Mo (110), bare, reaction GaMe3 → GaMe2* + Me* (GaMe3 = trimethylgallium), lateral cell area: 1.12 nm²
functional: r2SCAN+rVV10
remark: not checked against measurements
reaction energy from the separated reactants to the adsorbed products: -2.89 eV

the reaction Ru(hfac)* + O* → Ru(CF3C(O)CC(CF3)O)* + OH* on Ru(0001), hfac: hexafluoroacetylacetonate
functional: r2SCAN+rVV10//rev-vdW-DF2
remark: this method puts whole depositions too far uphill
energy change of the surface reaction, each species adsorbed on its own: 0.63 eV

reaction Cu(Me-amd)* + H* → Cu* + HMe-amd* on Cu(111), HMe-amd: N,N'-dimethylacetamidine, Me-amd: N,N'-dimethylacetamidinate
functional: rev-vdW-DF2
remark: this method puts whole depositions too far uphill
energy change of the surface reaction, each species adsorbed on its own: 0.05 eV

amorphous SiO2 with 4.1 OH per nm², reaction [C2H3O2]* + Hf(MeCp)2Me2 → Me* + [C2H3O2]Hf(MeCp)2Me (Hf(MeCp)2Me2 = dimethylbis(methylcyclopentadienyl)hafnium) at a full inhibitor layer of acetic acid (bound by AcOH + OH* → C2H3O2* + H2O; 3.4 per nm²), less one molecule per cell,, 1.45 nm² cell
functional: ωB97M-V//r2SCAN+rVV10
remark: not checked against measurements; one patch of a glass that a learned potential made; the slab has a lower form
reaction energy from the separated reactants to the adsorbed products: -1.72 eV
reaction energy including product desorption, relative to the separated reactants: -0.63 eV

SiH2CH3* → CH3* + SiH2* on Si-terminated tetragonal WSi2(112)
functional: optB88-vdW//rev-vdW-DF2
remark: not checked against measurements
energy change of the surface reaction, each species adsorbed on its own: -0.36 eV

dissociation of adsorbed CH3CHCHC into adsorbed CH2CHCHC and H on the Al/Ni-terminated NiAl(110) surface
functional: RPBE//rev-vdW-DF2
remark: not checked against measurements
energy change of the surface reaction, each species adsorbed on its own: 0.29 eV

clean TiN(100), reaction MoCl5 → MoCl4* + Cl* at a full inhibitor layer of acetylacetone (enol) (bound by Hacac → C5H7O2* + ½ H2; 3.4 per nm²), lateral cell area: 1.78 nm²
functional: optB88-vdW//r2SCAN+rVV10
remark: not checked against measurements; a product has no bond to the surface, and might desorb
reaction energy from the separated reactants to the adsorbed products: -1.79 eV

bare anatase TiO2(101), etch step *OH + *OH → *O + H2O(g) (H2O forming from OH and a neighbouring OH; once the site has reacted with 2 HF), 1.16 nm² cell
functional: ωB97M-V//r2SCAN+rVV10
remark: not checked against measurements; other bonds change too; the initial surface may have a lower form
ΔE_rxn (separated products, best site found): 1.01 eV